Crystal, Symmetry, Case, Method, Result, expt.
AuInMn₂, P4/mmm, -, DFT (PBEsol), net magnetic moment 0.0 μB/atom, -
AsSbSe₃, R3m, -, PET-OMAD-S+D3(BJ) (machine-learned potential), lowest optical phonon at the zone centre (negative if imaginary) 61.36 cm⁻¹, -
CoCuAl, I4mm, -, DFT (PBEsol), volume 12 Å³/atom, -
CoK₂Se₂, Ibam, non-spin-polarized, r2SCAN meta-GGA, density of states within about 0.4 eV of the Fermi level 0.806 states/eV per atom, -
L12 Co₃Pd, -, -, DFT (PBEsol), elastic constant C12 174.8 GPa; elastic constant C44 149.4 GPa; largest spin moment on one atom 1.749 μB; Poisson's ratio (Hill average) 0.288; longitudinal speed of sound in a polycrystal 5.987 km/s; transverse speed of sound in a polycrystal 3.267 km/s, -
Zr3Fe4Sb2, P-62m, -, MACE-MPA-0 (machine-learned potential), shear modulus (Hill average) 53.34 GPa; Young's modulus (Hill average) 138.6 GPa; elastic constant C11 169.7 GPa; elastic constant C12 74.57 GPa; elastic constant C13 92.39 GPa; elastic constant C33 178.0 GPa, -
baddeleyite (O₂Zr), -, -, DFT (PBEsol), formation energy -3.6 eV/atom, "formation enthalpy = -258.5 kcal/mol, or -3.737 eV/atom (monoclinic, 298 K)"
HfO2, Pca21, +3% biaxial strain in the (001) plane, SCAN, computed band gap 5.0 eV, unstrained HfO2 (phase not stated): band gap = 5.68 eV
AlBa₂O₆Ta, P4/mmm, -, MACE-MPA-0 (machine-learned potential), volume 13 Å³/atom, -
Li5SbO, F-43m, -, DFT (PBEsol), density 2.506 g/cm³; mean distance to the nearest neighbour 2.114 Å; lattice constant a 7.703 Å; mean distance from the Sb site to its 16 nearest neighbours 3.227 Å, -
AsIn₄NP₂, R3m, -, PET-MAD-S 1.6 (machine-learned potential), lowest optical phonon at the zone centre (negative if imaginary) 37.47 cm⁻¹, -
GaIn₂P₃, Cm, -, DFT (PBE), formation energy -0.3 eV/atom, -